{"compound": "low-cristobalite SiO2(101) (single-silanol coverage: 4.9 nm⁻²)", "system": "band of the Ru-O stretch of OH bonded to Ru (mixed with the skeletal bend at C bonded to O and Ru; skeletal bend at Ru bonded to two C and three O; one mode per cell) at the reacting site after the step O-Ru(C5H5)(CO)2* + H2O → O-Ru(OH)(CO)2* + CpH (earlier: RuCpEt(CO)2 binds at O-H and loses Et as C2H6), A_cell = 1.6 nm²", "method": "rev-vdW-DF2", "remark": "the product may have lower forms", "⟨d⟩ of the stretching bonds [angstrom]": 2.048}